Formula & Symmetry & Case & observed & Theory & Remark & Surface energy σ [J/m2] \\
\hline
BIr$_6$Zr$_2$(111) slab & Fm$\bar{3}$m, #225 & 13.9 Å thick layer & - & r2SCAN+SOC & doubtful: it includes the strain energy of another functional's geometry & 2.5 \\
L21 GaNi$_2$Sc(110) slab & - & 10.5 Å thick layer & - & DFT-HSE06 & doubtful: it includes the strain energy of another functional's geometry & 1.5 \\
InKTe$_2$(100) slab & I4/mcm, #140 & 12.8 Å thick layer & - & DFT-r2SCAN & - & 0.2 \\
LiCNS & Pnma & (010) surface, 9.1 Å film & - & r2SCAN+D3(BJ)-ATM & - & 0.2 \\
Ag$_4$Al$_7$(001) slab & C2/m, #12 & 13.1 Å thick layer & - & DFT-HSE06 & doubtful: it includes the strain energy of another functional's geometry & 1.0 \\
Mo$_3$Ti(110) slab & Fm$\bar{3}$m, #225 & 6.6 Å thick layer & - & DFT (LDA) & doubtful: it includes the strain energy of another functional's geometry & 3.2 \\
AgCsS$_3$Te(001) slab & P2$_1$/c, #14 & 12.2 Å thick layer & - & DFT-PBEsol & - & 0.5 \\
ordered Sr$_{1.5}$Ca$_{0.5}$Zn(110) slab & P4/mmm, #123 & 8.2 Å thick layer & - & DFT-PBEsol & - & 0.6 \\
SrLaCuTe3 & P21/m & (010) surface, 4.4 Å film & - & DFT-r2SCAN & - & 0.4 \\
CaCuGa$_2$Pt(100) slab & I$\bar{4}$m2, #119 & 8.2 Å thick layer & - & DFT (LDA) & doubtful: it includes the strain energy of another functional's geometry & 1.1 \\
AuPd(100) slab & Pmma, #51 & 7.0 Å thick layer & - & MS1 & doubtful: it includes the strain energy of another functional's geometry & 1.2 \\
InGa2Sb3 & Cmc21 & (110) surface, 8.6 Å film & - & MACE-MPA-0 (machine-learned potential) & - & 0.4 \\
Cu$_2$LiP$_2$Y(10$\bar{1}$0) slab & P$\bar{3}$m1, #164 & 10.2 Å thick layer & - & DFT-r2SCAN & - & 1.6 \\
Nb2FePd & P4/mmm & (110) surface, 6.0 Å film & - & DFT-HSE06 & doubtful: it includes the strain energy of another functional's geometry & 2.2 \\
Br$_2$CuLi$_4$N(100) slab & Immm, #71 & 7.3 Å thick layer & - & HISS+SOC & doubtful: it includes the strain energy of another functional's geometry & 0.7 \\
Au$_5$Cu$_3$(110) slab & P4/mmm, #123 & 4.0 Å thick layer & - & DFT-PBEsol & - & 1.4 \\
CoCu$_2$(001) slab & I4/mmm, #139 & 16.5 Å thick layer & - & DFT-PBEsol & - & 1.8 \\
L12 Fe3Pt & Pm-3m & (311) surface, 6.6 Å film & - & MEAM (force field) & - & 2.7 \\
Ca$_2$GaPd$_6$(001) slab & C2/m, #12 & 5.9 Å thick layer & - & DFT-HSE06 & doubtful: it includes the strain energy of another functional's geometry & 0.8 \\
GeMg$_2$O$_4$(001) slab & Fddd, #70 & 5.4 Å thick layer & - & MACE-MPA-0+D3(BJ) (machine-learned potential) & - & 1.2 \\
GeMo$_4$Si$_2$V(101) slab & I4/mcm, #140 & 6.5 Å thick layer & - & DFT-PBEsol & - & 2.4 \\
Cu$_2$PuSi$_2$(100) slab & I4/mmm, #139 & 5.9 Å thick layer & - & DFT-HSE06 & not the ground state; doubtful: it includes the strain energy of another functional's geometry & 1.7 \\
ordered W$_{0.5}$Mo$_{0.5}$(111) slab & Fd$\bar{3}$m, #227 & 10.9 Å thick layer & - & EAM (force field) & - & 3.3 \\
Ga-III(110) slab & - & 9.9 Å thick layer & Ga (Cmce): mean surface energy = 0.767 J/m² (283 to 293 K) & HSE12s & doubtful: it includes the strain energy of another functional's geometry & 0.6 \\